DFT results

Calculations on the (010) surface of Hf3Zr3SiC2N3 (Cm) (10.0 Å film) with r²SCAN yield a density of states within about 0.2 eV of the Fermi energy of 0.338 states/eV per atom.
Calculations on the (110) surface plane of IrNiGeSi (Pmm2, orthorhombic) (t_film = 6.8 Å) with r²SCAN yield a density of states within about 0.2 eV of the Fermi energy of 0.390 states/eV per atom.
Calculations on a (110)-cut slab of TaNi₂ (~11 Å thick, outermost Ni replaced by Ti) with DFT-LDA yield a density of states within about 0.2 eV of the Fermi energy of 1.254 states/eV per atom.
Calculations on the (001) surface of rutile WO2 (P42/mnm) (6.8 Å film) with LDA+SOC (remark: doubtful) yield a density of states within about 0.2 eV of the Fermi energy of 0.154 states/eV per atom.
With GGA-PBE, we obtain for a (001)-cut slab of titanium digermanide (~11 Å thick, outermost Ti replaced by Nb) a density of states within about 0.2 eV of the Fermi energy of 0.833 states/eV per atom.
Calculations on TaNbN (P3m1, trigonal) with GGA-PBE yield a density of states within about 0.2 eV of the Fermi energy of 0.373 states/eV per atom and a mean Fermi speed of 6.492 10⁵ m/s.
With DFT-LDA, we obtain for the (100) surface plane of Cu₂NI (I4̄m2, tetragonal) (t_film = 5.3 Å) a density of states within about 0.2 eV of the Fermi energy of 0.585 states/eV per atom.
With DFT-LDA, we obtain for tantalum monocarbide (F4̄3m, cubic) a density of states within about 0.2 eV of the Fermi energy of 0.379 states/eV per atom and a mean Fermi speed of 6.667 10⁵ m/s.
Calculations on the (112̄0) surface plane of Ni₃CuSn₂ (P6̄m2, hexagonal) (t_film = 6.5 Å) with r²SCAN yield a density of states within about 0.2 eV of the Fermi energy of 0.676 states/eV per atom.
With GGA-PBE, we obtain for Ta₂NbGe₄Si₂ (C222, orthorhombic) a density of states within about 0.2 eV of the Fermi energy of 0.397 states/eV per atom.
With r²SCAN+D4, we obtain for the (311) surface of Mg (Fm-3m) (5.4 Å film) (remark: doubtful) a density of states within about 0.2 eV of the Fermi energy of 0.679 states/eV per atom.
Calculations on the (112̄0) surface plane of PTaC₂ (R3m, rhombohedral) (t_film = 15.2 Å) with GGA-PBE (remark: doubtful: the cells may differ in a second way, such as a distortion that only some of them made, so their differences needn't come from the stated change) yield a density of states within about 0.2 eV of the Fermi energy of 0.481 states/eV per atom.